{"formula": "AgRu2Y4", "sg": "R-3m", "xc": "DFT-r2SCAN", "average Bader volume per Y atom [Å³]": 17.3, "average Bader volume per Ru atom [Å³]": 34.3, "average Bader volume per Ag atom [Å³]": 24.0}